Computed values

a free-standing (001) slab of polar orthorhombic (Pca21) HfO₂ with 2 cation layers (polar axis along c, 2 H₂O adsorbed on each surface per 26 Å² cell) was studied in r²SCAN+rVV10 (remark: not checked against measurements; it may have no barrier to the lower form; only metastable), where its average net cation charge from Bader analysis in cation layer 1, counted from the face with positive bound charge equals 2.66 e and its average net cation charge from Bader analysis in cation layer 2, counted from the face with positive bound charge equals 2.70 e.